Within r2SCAN+SOC, La2Rh2In3 (100) (C2/m) (4.7-Å-thick slab) is found to have a work function of 2.61 eV.

MgZn2Se2Te (Imm2) was studied in r²SCAN, where its computed largest spacing between adjacent energy levels near the Fermi level equals 1.759 eV and its computed ε(lowest unoccupied) − ε(highest occupied) equals 1.759 eV.

Within GGA-PBEsol, Pb2CdSe3 (10-10) (P-3m1) (10.9-Å-thick slab) is found to have a computed bandgap energy of 0.71 eV.

Within GGA-PBEsol, FeCoPt2 (I4/mmm) is found to have a density of states N(E) averaged over approximately EF ± 0.4 eV of 0.870 states/eV per atom, a spin polarization P close to the Fermi level of -42.20 % and a maximum spin magnetic moment on a single atom of 3.017 μB.

Within rVV10, WSTe (Pm) is found to have a CBM effective mass of 0.57 mₑ.

Within SCAN+rVV10, a P-on-Si substitution (site 4 of 5) in Mo3Si5C8 (R3m) (dopant: P, 20%) is found to have a density of states N(E) averaged over approximately EF ± 0.4 eV of 0.413 states/eV per atom.

Within rVV10, a nanosheet of PtTe2 (platinum ditelluride) (C2/m) (layer count 3) is found to have a cleavage energy Ecl of 0.52 J/m2.

IrCo7 (11-20) (R-3m) (5.1-Å-thick slab) was studied in r²SCAN (remark: doubtful: the cells may be in different spin or electronic states, so their differences needn't come from the stated change), where its work function equals 4.52 eV.

A neutral missing Ta atom (site 4 of 4) in Hf3Ta4NbC8 (Cm) (relative to the pure elements, supercell of 48 atoms) was studied in HSE (remark: doubtful: it includes the strain energy of another functional's geometry), where its formation enthalpy equals 5.03 eV.

The (100) surface of Pd3Se2 (Cmcm) (5.4 Å film) was studied in GGA-PBEsol, where its work function equals 4.89 eV.

Within HSE, La3IrPt (110) (C2/m) (8.2-Å-thick slab) is found to have a computed bandgap energy of 0.00 eV.

Within GGA-PBEsol, the (100) surface of SmMnSi (P4/nmm) (5.9 Å film) is found to have an avg. NN distance rNN of 2.534 Å, a height difference between the highest and lowest nuclei in the film of 4.494 Å and a shortest interatomic contact of 2.309 Å.

Within PBEsol+DMFT, RhSn (P6_3/mmc) is found to have a maximum PM-phase persistent d-shell moment of 0.059 μB, an instantaneous d-shell moment (maximum over sites) of 1.128 μB and a quasi-particle mass in units of the bare band mass of 1.063.

Within r2SCAN+rVV10, orthorhombic yttrium nickelate perovskite (100) (8.2-Å-thick slab) is found to have a net magnetic moment μ of 0.20 μB per atom.

A neutral H interstitial defect in ordered Mg0.5Zn0.5O (Pmc2_1) (relative to the pure elements, supercell of 32 atoms) was studied in LDA (remark: doubtful: it includes the strain energy of another functional's geometry), where its formation enthalpy equals 1.28 eV.

Within PET-OMat-S (machine-learned potential), a neutral Hf interstitial in Mg3Hf3Zr (P6_3/m) (relative to the pure elements, supercell of 28 atoms) is found to have a formation enthalpy of 2.36 eV.

Within TASK, Zr3As2 (Pnma) is found to have a computed bandgap energy of 0.00 eV.

Pt5TlAs (P4/mmm) was studied in LAK, where its density of states N(E) averaged over approximately EF ± 0.4 eV equals 0.216 states/eV per atom.

Ni4InSn6 (100) (I-42m) (10.1-Å-thick slab) was studied in LDA, where its computed bandgap energy equals 0.00 eV.

A Pt-on-Cd substitution in zinc-blende cadmium(II) selenide (F-43m) (site fraction 1/16) was studied in r2SCAN+D3(BJ)-ATM (remark: doubtful: it includes the strain energy of another functional's geometry), where its ΔE_sub equals 3.12 eV.

Within HSE06+D3, a nanosheet of ordered InSe0.75S0.25 (Pm) (layer count 1) is found to have an avg. NN distance rNN of 2.595 Å, a thickness between the outermost atoms of 5.349 Å, an a of 3.984 Å and a unit-cell parameter b of 6.898 Å.

Within PBEsol+DMFT, MnCo2CuN (P2/m) is found to have a maximum PM-phase persistent d-shell moment of 3.290 μB and an instantaneous d-shell moment (maximum over sites) of 3.504 μB.

Sr4RuFe3O12 (P4/mmm) was studied in GGA-PBEsol, where its maximum spin magnetic moment on a single atom equals 3.089 μB.

Ti4V3C3N4 (R3m) was studied in r²SCAN, where its a equals 2.979 Å and its cell length c equals 51.01 Å.